Task: estimate the r2SCAN result for V3S4 in No. 12.
Answer: net magnetic moment 0.00 μB per atom

Task: estimate the r2SCAN+rVV10 result for ordered ZnGe0.5Si0.5N2 in No. 4.
Answer: shear modulus 114 GPa and Young's modulus 288 GPa

Q: What does r2SCAN+rVV10 give for the Ca2LaIr(010) surface in No. 62?
A: The surface energy is 0.69 J/m².

Q: What does r2SCAN+rVV10 give for PbCu2S2 in No. 62?
A: The volume is 17.9 Å³ per atom.